Simulation summary

compound  symmetry  case  functional  remark  result
trigonal platinum(IV) sulfide (PtS2)  #164  substitutional Cl on the S site (Cl(S)), -0.8% biaxial strain in the (0001) plane, 1/18 doping  PBE+D3(BJ)  doubtful  cell spin magnetic moment 0.455 μB; max. atomic spin moment ms 0.054 μB
rhombohedral AlBiFe2O6  #146  substitutional Sn on the Bi site (Sn(Bi)), on 1 of 4 sublattice sites  DFT-PBEsol  doubtful  cell spin magnetic moment 0.317 μB; max. atomic spin moment ms 3.635 μB
monoclinic ordered AlAs0.75Sb0.25  #8  neutral Al vacancy (V(Al)) (site 4 of 4), +1.2% biaxial strain in the (10-10) plane of the ordered structure, 32-atom supercell  r²SCAN+rVV10  doubtful: the moment doesn't fit the electron count, so bands are partly filled on this k-mesh  cell spin magnetic moment 0.778 μB; max. atomic spin moment ms 0.108 μB
hexagonal ordered Sc0.625Al0.375N  #187  neutral N vacancy (V(N)) (site 2 of 5), supercell size: 48 atoms  DFT-HSE06  doubtful  cell spin magnetic moment 0.000 μB; max. atomic spin moment ms 0.002 μB
rhombohedral Ge5Si  #146  neutral Ge interstitial (Ge(i)), supercell size: 24 atoms  SCAN  doubtful  cell spin magnetic moment 0.458 μB; max. atomic spin moment ms 0.036 μB
Cd3HgZn2Se6  P3m1  neutral Cd vacancy (site 3 of 3), 36-atom cell  DFT-PBE  doubtful  cell spin magnetic moment 0.254 μB; max. atomic spin moment ms 0.054 μB
orthorhombic silicon dioxide (SiO2)  #19  substitutional Ga on the Si site (Ga(Si)) (site 1 of 2), on 1 of 8 sublattice sites  DFT-PBEsol  -  cell spin magnetic moment 1 μB; max. atomic spin moment ms 0.119 μB
tetragonal ordered In0.5Al0.5P  #115  neutral P vacancy (V(P)) (next to 4 Al), supercell size: 32 atoms  DFT-PBEsol  doubtful  cell spin magnetic moment 0.999 μB
trigonal ordered InSe0.75S0.25  #156  substitutional Zn on the In site (Zn(In)) (site 4 of 4), on 1 of 16 sublattice sites  PBE+D3(BJ)  doubtful: the moment doesn't fit the electron count, so bands are partly filled on this k-mesh  cell spin magnetic moment 0.556 μB; max. atomic spin moment ms 0.030 μB
molybdenum(IV) selenide (MoSe2)  -  substitutional vanadium on the Mo site in a sheet, x_V = 25%  DFT-PBE  doubtful: the moment doesn't fit the electron count, so bands are partly filled on this k-mesh  cell spin magnetic moment 0.523 μB; max. atomic spin moment ms 0.277 μB
tetragonal In2BAlN4  #82  substitutional Cd on the In site (Cd(In)) (site 2 of 2), on 1 of 10 sublattice sites  DFT (LDA)  doubtful: the moment doesn't fit the electron count, so bands are partly filled on this k-mesh  cell spin magnetic moment 0.587 μB; max. atomic spin moment ms 0.066 μB
NaCl-type cadmium(II) sulfide  -  substitutional Au on the Cd site (Au(Cd)), on 1 of 16 sublattice sites  DFT-r2SCAN  doubtful: the moment doesn't fit the electron count, so bands are partly filled on this k-mesh  cell spin magnetic moment 0.852 μB; max. atomic spin moment ms 0.245 μB
monoclinic ordered In0.25Ga0.25Al0.5N  #8  neutral Ga interstitial (Ga(i)), supercell size: 32 atoms  DFT-PBE  doubtful: the moment doesn't fit the electron count, so bands are partly filled on this k-mesh  cell spin magnetic moment 0.889 μB; max. atomic spin moment ms 0.125 μB
ordered MoSe1.75S0.25  -  neutral Mo vacancy (V(Mo)) (next to 6 Se) in a sheet, supercell size: 36 atoms  DFT-PBEsol  doubtful  cell spin magnetic moment 0.500 μB; max. atomic spin moment ms 0.060 μB
rhombohedral MgSeO  #146  substitutional N on the O site (N(O)) (site 2 of 2), on 1 of 8 sublattice sites  LAK  -  cell spin magnetic moment 1 μB; max. atomic spin moment ms 0.243 μB
Li3SbTe4  P-43m  P substituting for Te, 1 in 16  DFT-PBE  -  cell spin magnetic moment 0.998 μB; max. atomic spin moment ms 0.256 μB